Computed values

HCHO* → CH2* + O* step on ruthenium(0001) carrying 1.9 preadsorbed 1,3-cyclohexadiene (chd) molecules per nm², 1.59 nm² cell, chd: 1,3-cyclohexadiene; rev-vdW-DF2 (remark: this method missed its lab check on clean surfaces' barriers); energy barrier for the surface reaction from the adsorbed initial state 0.87 eV; E_a,rev (from separately adsorbed products) 1.97 eV
CH2OH* → CHOH* + H* on Rh(100); optB88-vdW//rev-vdW-DF2 (remark: the same calculation in rev-vdW-DF2 missed its lab check); energy barrier for the surface reaction from the adsorbed initial state 0.33 eV
reaction Ru(chd)(CO)3* → Ru(chd)(CO)2* + CO* on Al-terminated RuAl(100) precovered with 4.3 C2H5 per nm², 1.61 nm² cell, chd: 1,3-cyclohexadiene; rev-vdW-DF2 (remark: this method missed its lab check on clean surfaces' barriers; the saddle has no imaginary mode on a rigid slab; DFT didn't follow the whole path); energy barrier for the surface reaction from the adsorbed initial state 1.25 eV; transition-state level on the energy profile, with the gas-phase reactant as zero 0.59 eV; change in transition-state energy from the clean surface, with both energies relative to the gas 1.51 eV
the reaction Ni(CH2CHCH2)2* → Ni(CH2CHCH2)(CH2CCH2)* + H* on Si-terminated NiSi2(111) precovered with 15.6 Ni per nm², 1.15 nm² cell; RPBE//rev-vdW-DF2 (remark: an adsorbed state may be short-lived); energy barrier for the surface reaction from the adsorbed initial state 1.01 eV
surface reaction CH3CH(CH3)NC(CH3)N(ads) → CH3C(CH3)NC(CH3)N(ads) + H(ads) on NiAl(110) (Al/Ni termination, Al precoverage 12.8 nm⁻²), 0.94 nm² cell; rev-vdW-DF2 (remark: this method missed its lab check on clean surfaces' barriers; the surface itself rearranges); energy barrier for the surface reaction from the adsorbed initial state 1.52 eV; E_a,rev (from separately adsorbed products) 0.43 eV; change in transition-state energy from the clean surface, with both energies relative to the gas -0.32 eV
decomposition of Co(CO)2* to Co(CO)* + CO* on the (110) face of CoAl terminated by both aluminum and cobalt and carrying 13.2 Al adatoms per square nanometer, 0.91 nm² cell; rev-vdW-DF2 (remark: this method missed its lab check on clean surfaces' barriers); energy barrier for the surface reaction from the adsorbed initial state 0.65 eV; E_a,rev (from separately adsorbed products) 1.10 eV; change in transition-state energy from the clean surface, with both energies relative to the gas -0.65 eV
reaction SiCl* → Cl* + Si* on Ru/Si-terminated CsCl-type RuSi(110) precovered with 6.2 P per nm², 0.97 nm² cell; rev-vdW-DF2 (remark: this method missed its lab check on clean surfaces' barriers; the barrier may be too high, as the path starts above the reactants' lowest state; the surface itself rearranges); energy barrier for the surface reaction from the adsorbed initial state 0.71 eV; change in transition-state energy from the clean surface, with both energies relative to the gas 0.31 eV
MoH2Cp2* → MoH2(Cp)* + (Cp)* on Mo(110) precovered with 11.4 H per nm², 1.75 nm² cell; rev-vdW-DF2 (remark: this method missed its lab check on clean surfaces' barriers; an adsorbate's ring lies on the surface, and has nearly left its metal; an adsorbed state may be short-lived); energy barrier for the surface reaction from the adsorbed initial state 0.17 eV
surface reaction Al(CH3)Cl2* → Al(CH3)Cl* + Cl* on aluminum-terminated D023-ZrAl3(110); optB88-vdW//rev-vdW-DF2 (remark: the same calculation in rev-vdW-DF2 missed its lab check); energy barrier for the surface reaction from the adsorbed initial state 0.14 eV; transition-state level on the energy profile, with the gas-phase reactant as zero -1.78 eV
dissociation step *CCHC(O)O → *CHC + *CO2 on the (111) facet of Pt; r²SCAN+rVV10//rev-vdW-DF2 (remark: the same calculation in rev-vdW-DF2 missed its lab check); energy barrier for the surface reaction from the adsorbed initial state 1.10 eV
bond-breaking step that turns adsorbed Hf(NH3)F3 into adsorbed Hf(NH2)F3 plus hydrogen adatom on Hf/N-terminated HfN(100); RPBE//rev-vdW-DF2 (remark: the barrier may be too low, as DFT didn't follow the whole path); energy barrier for the surface reaction from the adsorbed initial state 0.14 eV
reaction iPr-amd* → CH3CH(CH3)NC(CH3)N* + CH3CHCH3* on Al/Cu-terminated θ-CuAl2(101), iPr-amd: N,N'-diisopropylacetamidinate; RPBE//rev-vdW-DF2; energy barrier for the surface reaction from the adsorbed initial state 1.50 eV
elementary reaction cyclo[CCCHCHCHCH]_ads → cyclo[CCCCHCHCH]_ads + H_ads over Si/Ti-terminated C54-type TiSi2(131) (axis setting a < b < c); r²SCAN+rVV10//rev-vdW-DF2 (remark: the same calculation in rev-vdW-DF2 missed its lab check); energy barrier for the surface reaction from the adsorbed initial state 1.37 eV
*Al(CH3)2Cl2 → *Al(CH3)2Cl + *Cl on Ni2Al3(10-11) (Al-terminated); RPBE//rev-vdW-DF2; energy barrier for the surface reaction from the adsorbed initial state 0.27 eV
reaction Al(N(CH3)2)3* → Al(N(CH3)2)2* + N(CH3)2* on Al/Sc-terminated Al3Sc(111) precovered with 2.5 (Cp) per nm², 2.03 nm² cell; r²SCAN+rVV10//rev-vdW-DF2 (remark: the same calculation in rev-vdW-DF2 missed its lab check on clean surfaces' barriers; the surface itself rearranges); energy barrier for the surface reaction from the adsorbed initial state 0.86 eV; transition-state level on the energy profile, with the gas-phase reactant as zero -0.32 eV; change in transition-state energy from the clean surface, with both energies relative to the gas 1.30 eV
bond-breaking step that turns adsorbed CH2OH into adsorbed HCHO plus hydrogen adatom on Si/Ti-terminated Ti5Si3(0001); r²SCAN+rVV10//rev-vdW-DF2 (remark: the same calculation in rev-vdW-DF2 missed its lab check; run without spin, with rev-vdW-DF2's change with spin added; the program warned about an electronic state); energy barrier for the surface reaction from the adsorbed initial state 0.63 eV